First-principles data

| compound | symmetry | system | functional | remark | result |
|---|---|---|---|---|---|
| O-doped wurtzite Ga0.75Sc0.25N with O on 12.5% of anion sites and charge-compensating vacancies on 4.17% of cation sites | - | fully relaxed, one Ga34Sc12N42O6 SQS, uniform switching through the layered hexagonal (P6_3/mmc) structure | r2SCAN+rVV10 | - | spontaneous polarization (half the charge switched along c) 109.6 μC/cm²; mean travel of the anions relative to the cations 1.147 Å; effective charge of an anion over its travel -2.87 e |
| t-Hf0.5Zr0.5O2:Y (P42/nmc) with 6.25% Y on the cation sublattice and 1.56% charge-compensating V_O on the O sublattice | - | σ = 0, single SQS configuration, Hf15Zr15Y2O63 | HSE06 on r2SCAN+rVV10 geometries | not checked against measurements | calculated band gap (counting any defect levels) 5.81 eV |
| gas-phase ligand-exchange reaction BBr3 + SiH3N(CH3)2 → BBr2N(CH3)2 + SiH3Br | - | - | ωB97M-V//ωB97X-D3(BJ) | not checked against measurements | activation enthalpy at 298 K (from separated reactants, singlet path) -38.2 kJ/mol |
| a 4-atom Mn cluster on bare monoclinic HfO2(-111) | - | lowest form found, unreacted with the surface | rev-vdW-DF2 | the same calculation in r2SCAN+rVV10 missed its lab check; its magnetic state differs between methods | binding energy per atom against free atoms (positive if bound) 2.03 eV; energy to split into adsorbed clusters of 2 and 2 atoms 1.47 eV |
| wurtzite GaN | P63mc | Al on Ga's site next to interstitial N, charge +1, spin 1, about Cs symmetry, nucleus: N with 1 N at 1.26 Å and 2 Ga at 1.96 Å, part of the defect and with the most spin | hybrid DFT (HSE06) | - | principal ¹⁴N hyperfine value (smallest in size) 9.78 MHz; principal ¹⁴N hyperfine value (middle in size) -10.4 MHz; principal ¹⁴N hyperfine value (largest in size) 39.0 MHz; core-polarization part of the isotropic ¹⁴N hyperfine coupling -22.5 MHz |
| amorphous Ga-Zn oxide (Ga:Zn = 1:1) | - | Ga atom (bonded to 4 O at 1.81 to 1.96 Å), defect-free, quenched sample 1 | r2SCAN with semicore states | such values missed their lab check; a learned potential made the glass | quadrupole coupling C_Q of ⁷¹Ga 26.6 MHz |
| bilayer model 2 of a-SiO2 on top of a-InGaZnO4 | - | O atom (bonded to 1 H at 0.97 Å, 2 Zn at 1.99 to 2.02 Å and 1 In at 2.28 Å; bonded to the added H; 1.0 Å into the amorphous InGaZnO4 from the interface) at interstitial H (charge +1; 0.1 Å into the amorphous InGaZnO4 from the interface) in a stack | r2SCAN ΔSCF on HSE06 geometries | atoms' shifts narrowly missed their lab check; one small model of the interface | core-level O 1s binding-energy shift (relative to the mean line inside the amorphous InGaZnO4 without the defect) 2.67 eV |
| gas-phase dissociation nBu → CH3CH2CH2CH + H | - | parent molecule: butyl radical | B2GP-PLYP-D3(BJ)//ωB97X-D3(BJ) | not checked against measurements; a ground state's spin is unsure | bond dissociation energy at 0 K 4.53 eV |